First-principles data

r2SCAN predicts that Sc4Rh2Pt3 (C2/m, no. 12) has a N(EF) of 0.40 per eV per atom. r2SCAN gives CaCu2GaS4 (I-42m, no. 121) a N(EF) of 0.31 per eV per atom. r2SCAN predicts that SrMgIn6 (P4/mmm, no. 123) has a N(EF) of 0.34 per eV per atom. r2SCAN gives Sr3Zn2 (P4/mbm, no. 127) a N(EF) of 0.92 per eV per atom. r2SCAN gives LaMgCoGe2 (I-4m2, no. 119) a N(EF) of 0.36 per eV per atom. r2SCAN predicts that SnMo6S8 (R-3) has a N(EF) of 0.70 per eV per atom. r2SCAN gives V2CAs MAX phase a N(EF) of 0.59 per eV per atom. r2SCAN predicts that Ti4CoIn3 (P4/mmm, no. 123) has a N(EF) of 0.75 per eV per atom.